Simulation summary

| Formula | Symmetry | Theory | Remark | Energy of mixing from Na3CuO2 and Na3AgO2 in the R-3c structure [meV/atom] |
|---|---|---|---|---|
| Na₆CuAgO₄ | R3̄, rhombohedral | PBEsol+U | doubtful: the cell and its end members may not have kept one structure | 3.319 |